Calculated properties

We ran PBE0-D3(BJ) on the gas-phase reaction SiF3(NHEt) → SiHF3 + HN=CHMe and found that its transition-state imaginary wavenumber (magnitude) is 666 cm-1, its interatomic distance between carbon and hydrogen in the transition state, for the bond that breaks is 1.874 angstrom, its interatomic distance between silicon and nitrogen in the transition state, for the bond that breaks is 1.822 angstrom and its dTS(Si-H), forming bond is 1.634 angstrom.
We ran PBE0-D3(BJ) on the gas-phase reaction SiMe3(hmds) → SiMe3 + hmds (hmds: bis(trimethylsilyl)amido) (remark: not checked against measurements) and found that its reaction enthalpy for bond cleavage at 298 K is 434.9 kJ mol⁻¹ and its reaction entropy ΔSr (298 K, 1 bar) is 235 J/(mol K).